CaAuZn2Si (I4mm), -1.2% uniaxial strain along [100] by hybrid DFT (HSE06) -> density of states within about 0.2 eV of the Fermi energy 0.270 states/eV per atom, strain-induced change in total energy 0.900 meV per atom, longitudinal stress in uniaxial tension (+) or compression (−) -1.366 GPa
CrTiCN (R3m), pressure: 7.5 GPa by hybrid DFT (HSE06) -> density of states within about 0.2 eV of the Fermi energy 0.135 states/eV per atom, degree of spin polarisation around E$_{F}$ 39.16 %, maximum site-projected spin moment 2.532 μB
A15 Mo$_{3}$Ir, under uniaxial strain of +2% in the [111] direction, other dimensions fixed by mBEEF -> density of states within about 0.2 eV of the Fermi energy 1.054 states/eV per atom, strain-induced change in total energy 7.099 meV per atom, longitudinal stress in uniaxial tension (+) or compression (−) 8.289 GPa
Ca2Pd2Li (Immm) by vdW-DF-cx -> density of states within about 0.2 eV of the Fermi energy 0.387 states/eV per atom